When CsZnI3 in Cmc21, no. 36 is calculated with HSE06, the calculated minimum direct band gap is 4.08 eV and the calculated SOC-corrected band gap is 3.78 eV. We ran HSE06 on Cs2HgCl2F2 in I4/mmm, no. 139 and found that its calculated minimum direct band gap is 4.78 eV. We ran HSE06 on LaGaGe2O7 in P21/c, no. 14 and found that its calculated minimum direct band gap is 5.13 eV. Experimentally, PbSeO3 (P21/m) has a band gap of 3.17 eV. We ran HSE06 on PbSeO3 in P21/m, no. 11 and found that its calculated minimum direct band gap is 4.03 eV. We ran HSE06 on Sc2Ge2O7 in P21/m, no. 11 and found that its calculated minimum direct band gap is 5.47 eV. We ran HSE06 on Ga4SnSb2Se in I-42m and found that its calculated minimum direct band gap is 0.57 eV and its calculated SOC-corrected band gap is 0.43 eV. When Na3GdBr6 in P21/c, no. 14 is calculated with HSE06, the calculated minimum direct band gap is 5.28 eV. We ran HSE06 on r-BS in R-3m, no. 166 and found that its calculated minimum direct band gap is 4.27 eV. We ran HSE06 on LaCrOS2 in Pnma, no. 62 and found that its calculated minimum direct band gap is 2.26 eV and its calculated SOC-corrected band gap is 2.07 eV. We ran HSE06 on Zn2Ta2O7 in C2/m, no. 12 and found that its calculated minimum direct band gap is 5.28 eV and its calculated SOC-corrected band gap is 5.13 eV. When K8Ag8YBi7Cl40 in P-1 is calculated with HSEsol, the calculated minimum direct band gap is 3.68 eV, the calculated SOC-corrected band gap is 2.86 eV, the volumetric mass density is 3.51 g/cm^3 and the formation energy ΔE_cp relative to the most competing phases is 17 meV atom⁻¹. We ran HSE06 on Cu2MgSiTe4 in I-42m, no. 121 and found that its calculated minimum direct band gap is 1.62 eV and its calculated SOC-corrected band gap is 1.34 eV.